Simulation summary

Q: What does DFT (PBEsol) give for TiCu3 (No. 123)?
A: The room-temperature resistivity is 16.4 uOhm cm.

Q: What does DFT (PBEsol) give for Ti3Mn2Fe (No. 123)?
A: The single-crystal elastic constant C13 is 108.1 GPa, the single-crystal elastic constant C33 is 350.5 GPa, the single-crystal elastic constant C44 is 58.74 GPa, the highest spin magnetic moment among all atomic sites is 0.720 μB, the VRH Poisson's ratio is 0.318 and the v_L (polycrystal) is 6.582 km/s.

Q: What does r²SCAN+SOC give for BeZnSe2 (No. 26)?
A: The E_form is -0.87 eV/atom.

Q: What does DFT (PBEsol) give for LaCuAuGe2 (I-4m2)?
A: The room-temperature resistivity is 23.1 uOhm cm.

Q: What does HSE06 hybrid DFT give for Sn2PbSi (No. 156)?
A: The cell volume per atom is 32.3 Å³/atom.

Q: What does DFT (PBEsol) give for CaSnO3 (No. 148) (-1% uniaxial strain along [11-20])?
A: The total energy per atom referenced to zero strain is 0.664 meV/atom and the uniaxial stress (tension positive) is -1.577 GPa.

Task: estimate the DFT-LDA result for WPt2Cu (No. 123).
Answer: cell volume per atom 13.9 Å³/atom

Task: estimate the DFT-LDA result for ZrZnAlIn (No. 47).
Answer: DOS near E_F (about ±0.4 eV) 0.284 states/eV per atom

Q: What does DFT (PBEsol) give for full-Heusler MnFe2Si (+0.8% biaxial strain in the (110) plane)?
A: The mass per unit volume is 7.615 g/cc, the average distance from each atom to its closest neighbor is 2.386 Å, the distance from manganese to the closest atom in its first coordination shell is 2.389 Å, the longest Mn bond length in the first coordination shell is 2.407 Å and the out-of-plane strain ε_⊥ for the (110) orientation is -0.602 %.

Q: What does DFT-LDA give for RhCu2Al3 (No. 65) (remark: doubtful: it includes the strain energy of another functional's geometry)?
A: The E_form is -0.53 eV/atom.

Q: What does DFT (PBEsol) give for Sc3InO (No. 221)?
A: The VRH Poisson's ratio is 0.233, the v_L (polycrystal) is 6.229 km/s, the transverse elastic wave velocity in the polycrystal is 3.677 km/s and the Θ_D (elastic) is 472.1 K.

Task: estimate the HISS result for Cu2HgSiSTe2Se (Cm) (+3.6% shear strain between [001] and [010]).
Answer: calculated band-gap energy 1.33 eV